Simulation summary

nickel occupying aluminum sites at a Σ7 (321)/[-111] symmetrical tilt boundary in RuAl with the CsCl structure, 1.0 solute atoms per nm²
functional: DFT-r2SCAN
closest Ni-Ru approach: 2.49 Å
closest Ni-Al approach: 2.58 Å
q_Bader(Ni solute): -0.13 e
expansion normal to the boundary relative to the clean boundary: -0.05 Å